Task: estimate the ωB97X-D3(BJ) result for the transition state of the gas-phase protolysis Ir(EtCp)(CO)2 + N2H4 → Ir(NH2NH)(CO)2 + EtCpH (singlet path; EtCpH: 1-ethylcyclopentadiene).
Answer: length of the forming H–C bond 1.18 angstrom and Mayer bond order of the forming H-C bond 0.72

Q: What does ωB97X-D3(BJ) give for the reactant complex of the gas-phase protolysis TiCpCl3 + HCOOH → Ti(HCOO)Cl3 + CpH (singlet)?
A: The H-C internuclear distance for the bond formed in going from reactants to products is 3.91 angstrom and the H-C Mayer bond order (bond formed by the reaction) is 0.00.

Q: What does ωB97X-D3(BJ) give for the transition state of the gas-phase protolysis Rh(C2H4)2Cp + HBr → Rh(C2H4)2Br + CpH (singlet path)?
A: The length of the forming H–C bond is 1.23 angstrom and the Mayer bond order of the forming H-C bond is 0.61.

Q: What does ωB97X-D3(BJ) give for the product complex of the gas-phase protolysis Rh(CH2CHCHCH2)Cp + CH3SH → Rh(CH2CHCHCH2)(CH3S) + CpH (singlet)?
A: The H-C internuclear distance for the bond formed in going from reactants to products is 1.10 angstrom and the H-C Mayer bond order (bond formed by the reaction) is 0.94.

Q: What does ωB97X-D3(BJ) give for the gas-phase adduct of Ti(CH3)Cl3 with CH3OH preceding protonolysis to Ti(CH3O)Cl3 and CH4 (singlet)?
A: The H-C internuclear distance for the bond formed in going from reactants to products is 3.56 angstrom and the H-C Mayer bond order (bond formed by the reaction) is 0.00.

Task: estimate the ωB97X-D3(BJ) result for the gas-phase adduct of Ti(CH3)Cl3 with N2H4 preceding protonolysis to Ti(NH2NH)Cl3 and CH4 (singlet).
Answer: H-C internuclear distance for the bond formed in going from reactants to products 2.92 angstrom and H-C Mayer bond order (bond formed by the reaction) 0.00

Q: What does ωB97X-D3(BJ) give for the gas-phase protolysis MoCp2Cl2 + HI → MoCpCl2I + CpH?
A: The H-C distance (new bond, second product) is 1.11 angstrom and the Mayer's bond order for the new hydrogen-carbon bond in the second-listed product is 0.92.